Computed values

Calculations on a Ga atom (neighbours O at 1.83, 1.87 and 1.89 Å; H at 1.56 Å; nearest metal Ga at 3.01 Å; 1.56 Å from the defect) at an O vacancy with one H 3.9 Å away (charge +1; as H on metal; the missing O was bonded to 3 Ga; the metals nearest to the vacant site are Ga at 1.8 Å, Ga at 2.1 Å, Ga at 2.4 Å, Ga at 2.9 Å and Ga at 3.2 Å) in a-GaZnO (Ga:Zn = 5:1) with LAK ΔSCF on r2SCAN geometries (remark: not checked against measurements; a learned potential made the glass; without the cell's charged background, about 0.2 eV higher per unit of positive charge) yield an EB(Ga 2p) − ⟨EB(Ga 2p, defect-free film)⟩ of 0.08 eV. Calculations on a Ga atom (neighbours O at 1.87, 1.90, 2.00 and 2.12 Å; H at 1.57 Å; nearest metal Ga at 3.00 Å; 1.57 Å from the defect) at interstitial H (charge -1; as H on metal; nearest metals Ga at 1.6 Å, Ga at 2.3 Å, Ga at 2.4 Å, Ga at 2.8 Å and Ga at 3.0 Å) in a-InGaO (In:Ga = 1:5) with HSE06 ΔSCF on r2SCAN geometries (remark: not checked against measurements; a learned potential made the glass; usually not the lowest form at this charge; without the cell's charged background, about 0.2 eV higher per unit of positive charge) yield an EB(Ga 2p) − ⟨EB(Ga 2p, defect-free film)⟩ of -0.51 eV. With HSE06 ΔSCF on r2SCAN geometries, we obtain for a Ga atom (with a share of the trapped electrons; neighbours O at 1.85, 1.96 and 2.31 Å; nearest metal Zn at 2.47 Å; 2.63 Å from the defect) at an O vacancy holding one H (charge -1; as H on metal; the missing O was bonded to 2 Ga and 1 Zn; nearest metals Ga at 1.9 Å, Zn at 2.1 Å, Ga at 2.6 Å, Zn at 3.0 Å and Zn at 3.1 Å) in a-GaZnO (Ga:Zn = 1:1) (remark: not checked against measurements; a learned potential made the glass; metals trap two of the electrons; without the cell's charged background, about 0.2 eV higher per unit of positive charge) an EB(Ga 2p) − ⟨EB(Ga 2p, defect-free film)⟩ of -0.21 eV. With r2SCAN ΔSCF, we obtain for the V_P–V_Ga complex in cubic gallium phosphide (charge 0, atom: Ga with 3 P at 2.29 to 2.31 Å, 2.9 Å from the defect) (remark: such values missed their lab check, which had only other elements; one k-point can split like atoms by about 0.3 eV; less sure, as charge may have moved towards the hole) an EB(Ga 2p) − EB(Ga 2p, perfect crystal) of 0.70 eV and a core-hole screening component of the gallium 2p XPS chemical shift vs. the defect-free crystal of -0.08 eV. With r2SCAN ΔSCF, we obtain for the nearest metal to an H on metal at an O vacancy holding one H (charge -1; with two electrons trapped on metals) in amorphous In-Ga-Zn-O (In:Ga:Zn = 1:4:1) (remark: not checked against measurements; a learned potential made the glass; without the cell's charged background, about 0.2 eV higher per unit of positive charge; some sites may ionize in a larger cell; some sites include a lasting rearrangement of the glass; most sites are probably less stable than at charge +1) a mean Ga 2p core-level binding-energy shift over 19 Ga sites (relative to the Ga mean in the defect-free film) of -0.26 eV, a lowest shift in Ga 2p core-electron binding energy (ΔCEBE) among 19 gallium sites, measured from the gallium mean in the defect-free film of -0.74 eV, a ΔBE(Ga 2p) relative to the Ga mean in the defect-free film (max of 19 Ga sites) of 0.34 eV, a ΔEB(Ga 2p) averaged over the 13 sites with a first coordination shell of 3 O and 1 H, measured from the mean Ga value in the film without defects of -0.22 eV, a ΔEB(Ga 2p) averaged over the 6 sites with a first coordination shell of 4 O and 1 H, measured from the mean Ga value in the film without defects of -0.34 eV and a mean Zn 2p core-level binding-energy shift over 6 Zn sites (relative to the Zn mean in the defect-free film) of 0.02 eV. Calculations on a Ga atom (neighbours O at 1.82, 1.82, 1.90 and 1.92 Å; nearest metal Ga at 2.65 Å; 3.52 Å from the defect) at an O vacancy (charge +2; the missing O was bonded to 2 Ga and 1 Zn; nearest metals Ga at 2.0 Å, Zn at 2.1 Å, Zn at 2.7 Å, Ga at 3.2 Å and Ga at 3.2 Å) in amorphous In-Ga-Zn oxide (In:Ga:Zn = 2:3:1) with HSE06 ΔSCF on r2SCAN geometries (remark: not checked against measurements; a learned potential made the glass; includes a lasting rearrangement of the glass; without the cell's charged background, about 0.2 eV higher per unit of positive charge) yield an EB(Ga 2p) − ⟨EB(Ga 2p, defect-free film)⟩ of 0.81 eV. Calculations on a Ga atom (with a share of the trapped electrons; neighbours O at 1.87, 1.90 and 2.02 Å; nearest metal Zn at 2.52 Å; 3.63 Å from the defect) at interstitial H (charge -1; as a hydroxyl; nearest metals Ga at 2.4 Å, In at 2.8 Å, Zn at 2.9 Å, Zn at 3.0 Å and Ga at 3.6 Å) in amorphous In-Ga-Zn oxide (In:Ga:Zn = 3:2:1) with LAK ΔSCF on r2SCAN geometries (remark: not checked against measurements; a learned potential made the glass; it may ionize in a larger cell; metals trap two of the electrons, and in HSE06 such forms are almost never as stable as charge +1; includes a lasting rearrangement of the glass; without the cell's charged background, about 0.2 eV higher per unit of positive charge) yield an EB(Ga 2p) − ⟨EB(Ga 2p, defect-free film)⟩ of -0.91 eV. Calculations on a Ga atom (with a share of the trapped electrons; neighbours O at 1.87, 1.96 and 1.98 Å; nearest metal Ga at 2.68 Å; 1.61 Å from the defect) at an O vacancy (charge 0; the missing O was bonded to 3 Ga; nearest metals Ga at 1.6 Å, Ga at 1.8 Å, Ga at 2.1 Å, Ga at 3.1 Å and Ga at 3.3 Å) in amorphous Ga2O3 with HSE06 ΔSCF on r2SCAN geometries (remark: not checked against measurements; a learned potential made the glass) yield an EB(Ga 2p) − ⟨EB(Ga 2p, defect-free film)⟩ of -0.94 eV. Calculations on a Ga atom (neighbours O at 1.79, 1.86 and 1.90 Å; H at 1.59 Å; nearest metal Zn at 3.00 Å; 1.59 Å from the defect) at an O vacancy holding one H (charge -1; as H on metal; the missing O was bonded to 1 Ga and 3 Zn; nearest metals Ga at 1.7 Å, Zn at 1.8 Å, Zn at 2.3 Å, Zn at 2.6 Å and Zn at 3.1 Å) in a-GaZnO (Ga:Zn = 1:5) with r2SCAN ΔSCF (remark: not checked against measurements; a learned potential made the glass; it may ionize in a larger cell; metals trap two of the electrons, and in HSE06 such forms are almost never as stable as charge +1; without the cell's charged background, about 0.2 eV higher per unit of positive charge) yield an EB(Ga 2p) − ⟨EB(Ga 2p, defect-free film)⟩ of -0.14 eV.